DFT results

tetragonal Mg₂CuAlSe₄ (No. 121) by PBEsol+D3 -> frequency of the lowest Γ-point optical mode (negative values denote imaginary frequencies) 54.18 cm⁻¹
MgGa2Te4 (P-42m) by r²SCAN -> frequency of the lowest Γ-point optical mode (negative values denote imaginary frequencies) 57.94 cm⁻¹
orthorhombic InGa₂N₂As (No. 44), +1.5% biaxial strain in the (001) plane by MACE-MPA-0 (machine-learned potential) (remark: doubtful: it relaxed to a cell whose proportions differ from the given one's by over 8%) -> frequency of the lowest Γ-point optical mode (negative values denote imaginary frequencies) 63.94 cm⁻¹
Ca2PdH4 (I4/mmm) by HSE -> frequency of the lowest Γ-point optical mode (negative values denote imaginary frequencies) 114.8 cm⁻¹
rhombohedral RbOsF₆ (No. 148) by GGA-PBEsol -> frequency of the lowest Γ-point optical mode (negative values denote imaginary frequencies) 44.92 cm⁻¹
tetragonal RbCsMgBrCl₃ (No. 107), +3% biaxial strain in the (001) plane by GGA-PBEsol -> frequency of the lowest Γ-point optical mode (negative values denote imaginary frequencies) 44.26 cm⁻¹
MgLa2TiO6 (R-3) by SOGGA -> frequency of the lowest Γ-point optical mode (negative values denote imaginary frequencies) -48.68 cm⁻¹
tetragonal NbZn (No. 123) by GGA-PBEsol -> frequency of the lowest Γ-point optical mode (negative values denote imaginary frequencies) 179.7 cm⁻¹, phonon contribution to the basal-plane electrical resistivity at 300 K 8.633 uOhm cm, phonon-limited resistivity along the c axis at 300 K 37.90 uOhm cm, electron-phonon coupling constant λ 0.415, electron MFP at 300 K 8.888 nm
tetragonal CdZn₃O₄ (No. 115) by r²SCAN -> frequency of the lowest Γ-point optical mode (negative values denote imaginary frequencies) 64.30 cm⁻¹
orthorhombic In₅AlP₆ (No. 25) by PET-OMAD-S (machine-learned potential) -> frequency of the lowest Γ-point optical mode (negative values denote imaginary frequencies) 48.59 cm⁻¹, lattice thermal conductivity (κ_xx + κ_yy + κ_zz)/3 at 300 K 24.75 W/(m K), directionally averaged lattice thermal conductivity at 300 K without isotope scattering 24.85 W/(m K)
Co2FeGa (P4/mmm) by GGA-PBEsol -> frequency of the lowest Γ-point optical mode (negative values denote imaginary frequencies) 128.3 cm⁻¹
tetragonal TaIr₂Cu (No. 139), +1.6% biaxial strain in the (001) plane, other dimensions held by r²SCAN -> frequency of the lowest Γ-point optical mode (negative values denote imaginary frequencies) 123.0 cm⁻¹
Cd5Se3Te2 (Imm2), +0.8% biaxial strain in the (010) plane by PET-OMAD-S+D3(BJ) (machine-learned potential) -> frequency of the lowest Γ-point optical mode (negative values denote imaginary frequencies) 26.53 cm⁻¹
AlB2-type BaGa₂ (No. 191) by SevenNet-0 (machine-learned potential) -> frequency of the lowest Γ-point optical mode (negative values denote imaginary frequencies) 51.42 cm⁻¹
FrCs3Br4 (Cmmm), -1.5% biaxial strain in the (010) plane by GGA-PBEsol -> frequency of the lowest Γ-point optical mode (negative values denote imaginary frequencies) 22.32 cm⁻¹, mean clamped-ion dielectric constant 2.724, long-wavelength index of refraction (isotropic average) 1.651
C2BiO3 (C2/m), -2.4% biaxial strain in the (100) plane by HSE06+D3 -> frequency of the lowest Γ-point optical mode (negative values denote imaginary frequencies) 52.87 cm⁻¹
MgNb2Ir3 (P4/mmm) by PET-OMAD-S (machine-learned potential) -> frequency of the lowest Γ-point optical mode (negative values denote imaginary frequencies) 71.20 cm⁻¹
orthorhombic SnZnSeTe (No. 31) by rVV10 -> frequency of the lowest Γ-point optical mode (negative values denote imaginary frequencies) 17.65 cm⁻¹
orthorhombic MgZn₃SSe₃ (No. 25) by r²SCAN -> frequency of the lowest Γ-point optical mode (negative values denote imaginary frequencies) 60.34 cm⁻¹, mean clamped-ion dielectric constant 5.567, long-wavelength index of refraction (isotropic average) 2.360
tetragonal NiAuSn (No. 139) by r²SCAN -> frequency of the lowest Γ-point optical mode (negative values denote imaginary frequencies) 62.89 cm⁻¹
orthorhombic CsYLuF₇ (No. 38) by GGA-PBEsol -> frequency of the lowest Γ-point optical mode (negative values denote imaginary frequencies) 49.81 cm⁻¹, mean clamped-ion dielectric constant 2.347, long-wavelength index of refraction (isotropic average) 1.532
tetragonal VPt (No. 123), +2% uniaxial strain along [001] by PET-OMat-S (machine-learned potential) -> frequency of the lowest Γ-point optical mode (negative values denote imaginary frequencies) 157.7 cm⁻¹
rhombohedral Al₃B₂As₅ (No. 160) by r²SCAN -> frequency of the lowest Γ-point optical mode (negative values denote imaginary frequencies) 56.63 cm⁻¹
Hf3Pt2SSe9 (P3m1), -1% uniaxial strain along [1-100] by rVV10 -> frequency of the lowest Γ-point optical mode (negative values denote imaginary frequencies) 12.67 cm⁻¹